First-principles data

| compound | system | method | remark | Co 2p3/2 binding energy shift relative to the substrate peak [eV] | initial-state contribution to the substrate-referenced cobalt 2p3/2 binding-energy shift [eV] | screening component of the substrate-referenced cobalt 2p3/2 binding-energy shift [eV] |
|---|---|---|---|---|---|---|
| clean Co(0001) | surface Co atom (bonded to 9 Co, and to N of the adsorbate; 0.1 Å above the adsorbate-free surface's top heavy atom; one of 3 alike) beside the adsorbed product of the step Ti(NMe2)4 → Ti(NMe2)3* + NMe2*, surface concentration Γ = 1.19 nm⁻² | r²SCAN ΔSCF on r²SCAN+rVV10 geometries | its lab check passed, but had no case like this; the product may have lower forms; about the mean of a spin-split line | -0.05 | -0.08 | 0.03 |